DFT results

DFT-LDA run on Sc₂Ge₂Se₅ (P3̄m1) (remark: doubtful: it includes the strain energy of another functional's geometry) finished: E_f = -1.0 eV per atom